Simulation summary

r2SCAN meta-GGA gives LiCoAs [P4/nmm, No. 129] a density ρ of 5.57 g/cm³.
r2SCAN meta-GGA predicts that Th3SnN [Pm-3m] has a density ρ of 11.06 g/cm³, a formation energy ΔEcp relative to the most competing phases of 95 meV atom⁻¹, a cohesive energy (E_coh) of 6.07 eV/atom and an electronic density of states at the Fermi level N(EF) of 0.99 per eV per atom.
HSE06 hybrid DFT predicts that NaSmO2 [I41/amd, No. 141] has a density ρ of 5.80 g/cm³ and a formation energy ΔEcp relative to the most competing phases of -102 meV atom⁻¹.
r2SCAN meta-GGA predicts that Lu5CuPb3 [P63/mcm] has a density ρ of 11.50 g/cm³, a formation energy ΔEcp relative to the most competing phases of 12 meV atom⁻¹, a cohesive energy (E_coh) of 4.30 eV/atom and an electronic density of states at the Fermi level N(EF) of 0.61 per eV per atom.
r²SCAN+rVV10 predicts that cadmium diarsenide [Pna21, No. 33] has a density ρ of 5.37 g/cm³, a formation energy ΔEcp relative to the most competing phases of 24 meV atom⁻¹ and a cohesive energy (E_coh) of 2.59 eV/atom. In experiments on CdAs2 (tetragonal, I4122), the density is 5.88 g/cm³.
r²SCAN+rVV10 predicts that K3O(N3) [P4/mbm, No. 127] has a density ρ of 2.15 g/cm³, a formation energy ΔEcp relative to the most competing phases of 38 meV atom⁻¹ and a cohesive energy (E_coh) of 3.48 eV/atom.
r2SCAN meta-GGA predicts that K2NaMnF6 [I4/mmm, No. 139] has a density ρ of 3.16 g/cm³, a formation energy ΔEcp relative to the most competing phases of -30 meV atom⁻¹ and a cohesive energy (E_coh) of 4.16 eV/atom.
DFT (PBE) gives GdLuO3 [R-3, No. 148] a density ρ of 8.58 g/cm³, a formation energy ΔEcp relative to the most competing phases of 52 meV atom⁻¹ and a cohesive energy (E_coh) of 6.89 eV/atom.